{"formula": "monoclinic Si4N4SO", "sg": "Cm", "xc": "DFT (PBE)", "calculated E_g^dir [eV]": 4.816}